The reaction Mg(acnac)2* + 2 H* (on O) → Mg vacancy holding 2 H + Mg(acnac)2(g) (acnac = 4-iminopent-2-en-2-olate) at a top Mg atom (originally bonded to 5 O) on (100)-oriented MgO with a clean surface (simulation cell with a 1.41 nm² cross-section parallel to the surface) was studied in rev-vdW-DF2//r2SCAN+rVV10 (remark: not checked against measurements), where its energy change on desorption of the etch product equals 2.34 eV.

ScCl on (010)-oriented ScSi with a mixed Sc/Si terminating layer (crystal axes chosen so that c < a < b) was studied in RPBE//rev-vdW-DF2 (remark: the same calculation in rev-vdW-DF2 missed its lab check; the program warned about an electronic state), where its formation energy referenced to solid Sc and gas-phase HCl and H₂ equals -1.45 eV.

a single Ti-for-Al substitution 2.2 Å under the mixed Al–Rh termination of RhAl(110) was studied in rev-vdW-DF2, where its perpendicular height of titanium measured from the outermost atoms of the clean surface equals -2.09 Å, its off-site relaxation distance of titanium equals 0.10 Å, its shortest Ti–Rh distance equals 2.47 Å, its shortest Ti–Al distance equals 2.99 Å, its Bader charge on Ti equals 1.39 e and its largest host-lattice atomic displacement u_max equals 0.05 Å.

Within LAK on r2SCAN geometries, an O atom (neighbours Zn at 1.95 Å (which has 4 O), Zn at 2.04 Å (4 O), In at 2.13 Å (5 O), In at 2.38 Å (6 O); 2.61 Å from the defect) at interstitial H (charge 0; as H on metal; nearest metals Zn at 1.7 Å, In at 1.9 Å, Ga at 2.8 Å, Zn at 2.8 Å and In at 2.9 Å) in amorphous InGaZnO₄ (remark: a learned potential made the glass; the structure isn't a minimum in HSE06; this form is never the stable one in HSE06) is found to have a contact hyperfine parameter for O-17 of -15.2 MHz, a smallest-magnitude ¹⁷O A-tensor principal component of -3.6 MHz, a ¹⁷O HFC tensor principal value of intermediate magnitude of -3.7 MHz and a principal ¹⁷O hyperfine coupling constant of largest magnitude of -38.4 MHz.

Within DD-RSH-CAM, interstitial nitrogen (Nᵢ) in cubic CdS (space group F4̄3m, No. 216) (remark: a lower state may be missing; a charge may not be stable; a further charge may be stable; this method missed its lab check) is found to have a highest stable defect charge state of 3 e.

interstitial boron at the coincidence boundary between RhAl(110) and the O-terminated (0001) surface of α-quartz SiO₂ (ground-state interstitial site, one solute per 1.25 nm² of interface, 10:6 surface-cell match, rotation angle 0°, SiO₂ under 0.9% and -1.1% in-plane strain) was studied in r2SCAN (remark: not checked against measurements; an idealized interface, with no sites tried inside the SiO2; the partner has distorted; a lower structure may exist), where its interstitial segregation energy with respect to bulk RhAl (negative if segregation is exothermic) equals -4.96 eV.

heavily doped InGaZnO₄ (R3m) in which 1.4×10²¹ silicon atoms per cm³ replace 11.1% of the gallium atoms (ordered uncharged dopants in a crystal with separate gallium and zinc layers, r2SCAN-optimized lattice of the undoped material, spin-orbit effects ignored) was studied in r2SCAN (remark: not checked against measurements), where its penetration of the Fermi level into the conduction band of the impurity-free host with as many electrons in a uniform positive background equals 1.344 eV.

the gas-phase reaction Te(tBu)Cl → TeCl + tBu was studied in r2SCAN-D4//PBE0-D3(BJ) (remark: spin-orbit coupling is treated only roughly), where its bond dissociation enthalpy, ΔH_298 equals 177.7 kJ mol⁻¹.